Pd_6 cluster on monolayer MoS2, unreacted with the surface by HSE06+D3(BJ)//r2SCAN+rVV10 (remark: the same calculation in r2SCAN+rVV10 missed its lab check) → energy of the heaped or upright form less the flat-lying form 0.13 eV
a 5-atom Al cluster on bare monoclinic HfO2(-111), unreacted with the surface by rev-vdW-DF2 (remark: the same calculation in r2SCAN+rVV10 missed its lab check; the flat form isn't level) → energy of the heaped or upright form less the flat-lying form -0.24 eV
cobalt cluster (n = 6) on a bare theta-phase TaN(0001) substrate with an tantalum-terminated surface, unreacted with the surface by r2SCAN+rVV10 (remark: this method missed its lab check; the program warned about an electronic state; the slab's magnetism may be an artefact) → energy of the heaped or upright form less the flat-lying form 1.53 eV
Cu_4 cluster on monolayer WSe2, unreacted with the surface by r2SCAN+rVV10 (remark: this method missed its lab check) → energy of the heaped or upright form less the flat-lying form 0.02 eV
cluster of 4 Cu atoms on pristine, unpassivated wurtzite ZnO(10-10), unreacted with the surface by DFT (PBEsol) (remark: the same calculation in r2SCAN+rVV10 missed its lab check; the flat form isn't level) → energy of the heaped or upright form less the flat-lying form 0.49 eV
W_3 on hydroxylated α-Al2O3(0001) (15.3 bridging OH nm⁻²), unreacted with the surface by DFT (PBEsol) (remark: the same calculation in r2SCAN+rVV10 missed its lab check; rests on an intact structure that is metastable against reacting with the surface; the flat form isn't level) → energy of the heaped or upright form less the flat-lying form -0.05 eV
supported cluster of 3 iridium atoms on bare β-Si3N4(0001), unreacted with the surface by DFT (PBEsol) (remark: the same calculation in r2SCAN+rVV10 missed its lab check; the surface is metastable, as it has a lower form) → energy of the heaped or upright form less the flat-lying form 2.00 eV
Ru_3 on clean AlN(10-10), unreacted with the surface by DFT (PBEsol) (remark: the same calculation in r2SCAN+rVV10 missed its lab check; the flat form isn't level) → energy of the heaped or upright form less the flat-lying form 0.68 eV
Pt_2 on clean TiN(100), unreacted with the surface by DFT (PBEsol) (remark: the same calculation in r2SCAN+rVV10 missed its lab check) → energy of the heaped or upright form less the flat-lying form 0.46 eV
Pt5/Ru(0001), unreacted with the surface by r2SCAN+rVV10 (remark: this method missed its lab check; a larger cell may hold a lower, longer shape) → energy of the heaped or upright form less the flat-lying form 1.33 eV
adsorbed gold cluster of 6 atoms on graphene, unreacted with the surface by r2SCAN+rVV10 (remark: this method missed its lab check) → energy of the heaped or upright form less the flat-lying form 0.22 eV
Cu_3 cluster on monolayer WS2, unreacted with the surface by r2SCAN+rVV10 (remark: this method missed its lab check; the program warned about an electronic state) → energy of the heaped or upright form less the flat-lying form -0.15 eV
Sn5/Mo(110), unreacted with the surface by DFT (PBEsol) (remark: the same calculation in r2SCAN+rVV10 missed its lab check) → energy of the heaped or upright form less the flat-lying form 1.19 eV
Ag_4 on bare Si(100)-p(2×2) with tilted (buckled) dimers, unreacted with the surface by rev-vdW-DF2 (remark: the same calculation in r2SCAN+rVV10 missed its lab check; may include a change of the surface itself) → energy of the heaped or upright form less the flat-lying form 1.00 eV
Sb_6 supported on single-layer h-BN, unreacted with the surface by HSE06+D3(BJ)//r2SCAN+rVV10 (remark: the same calculation in r2SCAN+rVV10 missed its lab check) → energy of the heaped or upright form less the flat-lying form -2.02 eV
Ir4/W(110), unreacted with the surface by DFT (PBEsol) (remark: the same calculation in r2SCAN+rVV10 missed its lab check) → energy of the heaped or upright form less the flat-lying form 2.93 eV
a 6-atom Al cluster on Cu(100), unreacted with the surface by r2SCAN+rVV10 (remark: this method missed its lab check; a larger cell may hold a lower, longer shape) → energy of the heaped or upright form less the flat-lying form 0.71 eV
W_2 adsorbed on F-covered α-cristobalite SiO2(101) (4.9 F/nm²), unreacted with the surface by rev-vdW-DF2 (remark: the same calculation in r2SCAN+rVV10 missed its lab check; rests on an intact structure that is metastable against reacting with the surface; the flat form isn't level) → energy of the heaped or upright form less the flat-lying form 0.79 eV
Au_5 on clean ZrN(100), unreacted with the surface by DFT (PBEsol) (remark: the same calculation in r2SCAN+rVV10 missed its lab check; a larger cell may hold a lower, longer shape) → energy of the heaped or upright form less the flat-lying form 0.71 eV
cluster of 6 Al atoms on a single layer of 1T-PtSe2, unreacted with the surface by r2SCAN+rVV10 (remark: this method missed its lab check; a larger cell may hold a lower, longer shape; rests on an intact structure that is metastable against reacting with the surface) → energy of the heaped or upright form less the flat-lying form -0.03 eV
a 3-atom Al cluster on 4H-SiC(0001), with one H on each top Si atom, unreacted with the surface by r2SCAN+rVV10 (remark: this method missed its lab check; the flat form isn't level) → energy of the heaped or upright form less the flat-lying form -0.02 eV
Ru_4 on clean TiC(100), unreacted with the surface by RPBE (remark: the same calculation in r2SCAN+rVV10 missed its lab check; a much lower form may have been missed; its magnetic state differs between methods) → energy of the heaped or upright form less the flat-lying form 2.61 eV
a 4-atom Ru cluster on bare β-Mo2N(001), unreacted with the surface by r2SCAN+rVV10 (remark: this method missed its lab check; rests on an intact structure that is metastable against reacting with the surface; the slab's magnetism may be an artefact) → energy of the heaped or upright form less the flat-lying form 0.65 eV
Pt3/Ir(111), unreacted with the surface by DFT (PBEsol) (remark: the same calculation in r2SCAN+rVV10 missed its lab check) → energy of the heaped or upright form less the flat-lying form 1.61 eV